Crystal  Symmetry  Case  Method  Result
monoclinic Pt$_{7}$NiGe$_{4}$Si$_{4}$  Pm  biaxially strained by +0.5% in the (001) plane  GGA-PBE  maximum first-shell bond length around germanium 2.995 angstrom; out-of-plane strain ε$_{⊥}$ for the (001) orientation -0.532 %
monoclinic ordered Ge$_{0.3}$Si$_{0.7}$  Cm  biaxially strained by +2% in the (100) plane  GGA-PBE  maximum first-shell bond length around germanium 2.487 angstrom; out-of-plane strain ε$_{⊥}$ for the (100) orientation -0.918 %
Si2CGe  Cm  -2% biaxial strain in the (010) plane  GGA-PBEsol  maximum first-shell bond length around germanium 2.359 angstrom; out-of-plane strain ε$_{⊥}$ for the (010) orientation 2.076 %
triclinic YInGeSiO$_{7}$  P1  biaxially strained by +1% in the (001) plane  GGA-PBE  maximum first-shell bond length around germanium 1.773 angstrom; out-of-plane strain ε$_{⊥}$ for the (001) orientation -0.915 %
orthorhombic ordered Ge$_{1.5}$Si$_{1.5}$N$_{4}$  Imm2  biaxially strained by -2% in the (001) plane  GGA-PBE  maximum first-shell bond length around germanium 2.036 angstrom; out-of-plane strain ε$_{⊥}$ for the (001) orientation 1.559 %
ZrVSiGe  Pmm2  -  GGA-PBEsol  maximum first-shell bond length around germanium 2.863 angstrom
Ge3Si11  Imm2  -  GGA-PBEsol  maximum first-shell bond length around germanium 2.391 angstrom
monoclinic Pt$_{3}$NiGeSi$_{3}$  Pm  -1% axial strain in the [100] direction  GGA-PBEsol  maximum first-shell bond length around germanium 2.773 angstrom; mean lateral strain ε$_{lat}$ 0.338 %
Ni4SiGe3  Pm  +2% biaxial strain in the (001) plane  GGA-PBE  maximum first-shell bond length around germanium 2.902 angstrom; out-of-plane strain ε$_{⊥}$ for the (001) orientation -2.006 %
monoclinic ordered GeS$_{0.5}$Se$_{1.5}$  C2  biaxially strained by +1% in the (100) plane  GGA-PBE  maximum first-shell bond length around germanium 2.403 angstrom; out-of-plane strain ε$_{⊥}$ for the (100) orientation -1.009 %
monoclinic ordered Ge$_{0.875}$Si$_{0.125}$  C2/m  biaxially strained by -0.5% in the (001) plane  GGA-PBEsol  maximum first-shell bond length around germanium 2.462 angstrom; out-of-plane strain ε$_{⊥}$ for the (001) orientation 0.252 %
orthorhombic MgGeO$_{2}$  Amm2  external pressure of 5 GPa  GGA-PBEsol  maximum first-shell bond length around germanium 2.149 angstrom; ΔV/V -5.163 %
orthorhombic ordered Mo$_{5}$Ge$_{1.5}$Si$_{1.5}$  Fmm2  -1.6% axial strain in the [100] direction  GGA-PBE  maximum first-shell bond length around germanium 2.814 angstrom; mean lateral strain ε$_{lat}$ 0.391 %
orthorhombic CoCuGe$_{2}$  Pmn2$_{1}$  biaxially strained by -1% in the (100) plane  GGA-PBEsol  maximum first-shell bond length around germanium 2.842 angstrom; out-of-plane strain ε$_{⊥}$ for the (100) orientation 1.362 %
monoclinic Pd$_{2}$Ni$_{2}$SiGe$_{3}$  Pm  biaxially strained by -1.5% in the (001) plane  GGA-PBEsol  maximum first-shell bond length around germanium 2.804 angstrom; out-of-plane strain ε$_{⊥}$ for the (001) orientation 1.813 %
monoclinic Ga$_{2}$Al$_{2}$GeO$_{8}$  C2/m  +1% axial strain in the [010] direction  GGA-PBEsol  maximum first-shell bond length around germanium 1.953 angstrom; mean lateral strain ε$_{lat}$ -0.294 %